Calculated properties

Q: What does optB86b-vdW give for AbA-BcB-AbA-BaB-AcA-stacked 5-layer WSe$_{2}$ (sites labeled bottom to top, uppercase for anions and lowercase for cations) (remark: not checked against measurements)?
A: The fixed lattice constant (a = a$_{monolayer}$) is 3.297 Å, the E$_{b}$ per interface is 24.98 meV/Å², the electrostatic potential jump from the vacuum below to the vacuum above is -50.7 mV and the out-of-plane polarization P_2D (positive upward) is -0.449 pC/m.

Q: What does DFT (LDA) give for parallel-stacked bilayer WS$_{2}$ along the AbA BcB → AbA CaC sliding path (compressive normal stress of 1 GPa across the layers, letters run bottom to top, capital letters denote anions) (remark: not checked against measurements)?
A: The fixed lattice constant (a = a$_{monolayer}$) is 3.131 Å, the change in the electrostatic potential jump, upper minus lower vacuum is 196.1 mV, the switchable out-of-plane polarization P_2D (half the absolute change in dipole per area) is 0.868 pC/m, the energy barrier for interlayer sliding is 24.81 meV per unit cell, the sliding barrier per area ΔE/A is 2.923 meV/Å² and the τ$_{max}$ for interlayer sliding is 824 MPa.